tetragonal W3S2 (I4/mmm) by vdW-DF2 -> ΔH_f -0.02 eV per atom
CdTiGa2 (P4/mmm) by optB88-vdW -> ΔH_f -0.21 eV per atom
monoclinic GePS (C2/m) by r2SCAN meta-GGA (remark: doubtful: it includes the strain energy of another functional's geometry) -> ΔH_f 0.07 eV per atom
tetragonal HgZrMg (P4/nmm) by DFT (PBEsol) -> ΔH_f -0.23 eV per atom
orthorhombic Al2Pt2CoCrTi2 (Pmmm) by AM05 (remark: doubtful: it includes the strain energy of another functional's geometry) -> ΔH_f -0.65 eV per atom
Pb3Zn2S2Te3 (Cm) by DFT (PBEsol) -> ΔH_f -0.34 eV per atom
IrTl2BiO8 (Cmmm) by SevenNet-l3i5 (machine-learned potential) -> ΔH_f -0.69 eV per atom
monoclinic Al3Ga2BAs6 (Cm) by r2SCAN meta-GGA -> ΔH_f -0.38 eV per atom
BaSb (P63/mmc) by r2SCAN meta-GGA -> ΔH_f -1.17 eV per atom
AsCu3 (Pm-3m) by r2SCAN meta-GGA -> ΔH_f 0.04 eV per atom; vs lab value: AsCu3 (phase not stated): formation enthalpy -0.0304 eV/atom (298 K)
tetragonal PdIrNi4Ge2 (P-4m2) by rev-vdW-DF2 (remark: doubtful: it includes the strain energy of another functional's geometry) -> ΔH_f -0.20 eV per atom
Ag2GaSbSe4 (Cmme) by DFT (PBEsol) -> ΔH_f -0.22 eV per atom
MoNi7 (P-6m2) by DFT (PBEsol) -> ΔH_f -0.01 eV per atom
MoNi2Ga (P4/mmm) by MACE-MPA-0 (machine-learned potential) -> ΔH_f -0.20 eV per atom
orthorhombic AgLiSc2Te4 (Ima2) by PET-MAD-S 1.6 (machine-learned potential) -> ΔH_f -1.15 eV per atom
ScAl4N5 (Imm2) by PET-OMAD-S (machine-learned potential) -> ΔH_f -1.48 eV per atom
monoclinic VTa2TiS8 (P2/m) by HSE06+D3(BJ) -> ΔH_f -1.34 eV per atom
cubic Cs2SiH6 (Fm-3m) by DFT-LDA -> ΔH_f -0.36 eV per atom
orthorhombic Pd2Co20FeMn (Amm2) by HSE06 hybrid DFT (remark: doubtful: it includes the strain energy of another functional's geometry) -> ΔH_f 0.02 eV per atom
Ta3WCo8 (R3m), spins ferromagnetic by r2SCAN meta-GGA (remark: doubtful) -> ΔH_f -0.07 eV per atom
rhombohedral Zn3HgPb3S7 (R3m) by HSE06 hybrid DFT -> ΔH_f -0.52 eV per atom
tetragonal Ca3SbBrCl2 (P4/mmm) by BEEF-vdW -> ΔH_f -1.94 eV per atom
tetragonal CoCaGe (P4/nmm) by WC (remark: doubtful: it includes the strain energy of another functional's geometry) -> ΔH_f -0.49 eV per atom
cubic Mn6Zr2B (Fm-3m) by SevenNet-0 (machine-learned potential) -> ΔH_f -0.11 eV per atom
cubic FeCaSrBeO6 (F-43m) by OFR2 -> ΔH_f -1.43 eV per atom
monoclinic ZrTa4CrB6 (P2/m) by DFT (PBEsol) -> ΔH_f -0.50 eV per atom
Ni2GeSi (P4/nmm) by DFT-LDA -> ΔH_f -0.41 eV per atom
tetragonal NiRhMo2 (P4/mmm) by DFT-LDA -> ΔH_f -0.08 eV per atom
monoclinic TaW2TiC4 (P2/m) by DFT (PBEsol) -> ΔH_f -0.40 eV per atom
tetragonal ZrAu3NaTe4 (P-42m) by r²SCAN+SOC -> ΔH_f -0.42 eV per atom
orthorhombic ZnCu2GeTe4 (Aem2) by HSE06 hybrid DFT (remark: doubtful: it includes the strain energy of another functional's geometry) -> ΔH_f -0.30 eV per atom
trigonal AlRhCo (P3m1) by HSE06 hybrid DFT (remark: doubtful) -> ΔH_f -0.25 eV per atom